When a single tungsten adatom on Mo(110) whose surface layer is a quarter In is calculated with r2SCAN+rVV10 (remark: the added element's arrangement is assumed), the nearest-neighbor Mo distance at the lowest-energy site is 2.43 Å, the zad − z_top(clean) at the lowest-energy site is 1.17 Å, the Bader charge at the most stable site is -0.18 e and the Hirshfeld spin moment (absolute value) of the adsorbed atom at its global-minimum adsorption site is 0.00 Bohr magnetons.

When a single Ru adatom on W(110) covered by one pseudomorphic Mo layer is calculated with r2SCAN+rVV10 (remark: the added element's arrangement is assumed), the shortest distance to an Mo atom at the transition state of the lowest-barrier hop is 2.32 Å, the saddle-point height over the outermost atom of the clean surface, lowest-energy hopping path is 1.80 Å, the atoms-in-molecules (AIM) charge at the saddle point of the minimum-barrier hop is -0.57 e and the magnitude of the adatom's Hirshfeld spin moment at the transition state of the lowest-barrier hop is 0.33 Bohr magnetons.